Sn6GeSi9 (space group Cm), P_Si (site 8 of 9), 1/27 substitution
functional: r2SCAN+rVV10
energy of substitution: 0.4 eV

L12 Co3V, Pd_V, 1/8 substitution
functional: r²SCAN
cell length a: 3.488 Å
average nearest-neighbor distance at the 12-coordinate dopant site: 2.501 Å
change in cell volume per atom: 1.034 %

Hf2S (space group P63/mmc), Y substituting for Hf, 1 in 16
functional: r²SCAN
DOS within ~0.4 eV of EF: 0.356 states/eV per atom

MoGaO4 (space group I41md), (110) surface, 4.6 Å film
functional: r²SCAN
mean distance to the closest neighbouring atom: 1.828 Å
geometric slab thickness excluding atomic radii: 4.222 Å
closest atom–atom distance: 1.789 Å

Ti2NbAl5 (space group I4/mmm), (100) surface, 5.9 Å film
functional: r²SCAN
E_vac − EF: 4.3 eV

AuPd3 (1 0 0) surface (space group I4/mmm), 5.9-Å-thick slab
functional: r2SCAN+SOC
remark: doubtful: it includes the strain energy of another functional's geometry
E_surf: 1.7 J/m2

Ti4GeC2Bi (space group P-6m2), neutral Bi-on-Ti antisite (site 2 of 2), 32-atom cell, from the pure elements
functional: PBEsol
energy of formation: 5.8 eV

AlAuHf (space group P31m), neutral V_Hf, 27-atom supercell, elemental reference states
functional: r²SCAN
energy of formation: 2.5 eV

Ta3Mg5N8 (space group R-3m)
functional: HSE06
DOS within ~0.4 eV of EF: 0.137 states/eV per atom

ReTa3Se8 (space group Imm2), As_Se (site 3 of 4), 6.25% As doping
functional: r2SCAN+rVV10
remark: doubtful: the cells may differ in a second way, such as a distortion that only some of them made, so their differences needn't come from the stated change
DOS within ~0.4 eV of EF: 0.349 states/eV per atom

Sr6Se2TeS3 (space group Cm)
functional: LDA
remark: doubtful
electron band mass: 0.38 m₀

Sn4Zn3AgCa2 (space group C222), Ge_Sn (site 3 of 3), 1/12 substitution
functional: PET-MAD-S 1.6 (machine-learned potential)
energy of substitution: -0.1 eV

Y8AuGe5 (space group I-4), neutral Y vacancy (next to 1 Au and 2 Ge), 28-atom cell
functional: HSE06
DOS within ~0.4 eV of EF: 0.370 states/eV per atom

Ga3InS4 (space group R3m), neutral V_In, periodic cell with 32 atoms
functional: PBEsol+D3
remark: doubtful: the moment doesn't fit the electron count, so bands are partly filled on this k-mesh
total spin magnetic moment of the cell: 0.778 μ_B
maximum spin magnetic moment on a single atom: 0.260 μ_B

Ir5Fe4V4 (1 0 0) surface (space group I4/m), 4.7-Å-thick slab
functional: r²SCAN
remark: doubtful
E_surf: 2.5 J/m2

Mo6BaTe8 (space group R-3), neutral V_Te (4-fold site), periodic cell with 30 atoms
functional: PBEsol
remark: doubtful: the average over energy may be far from the value at the Fermi level itself, and can even change the other way
DOS within ~0.4 eV of EF: 0.357 states/eV per atom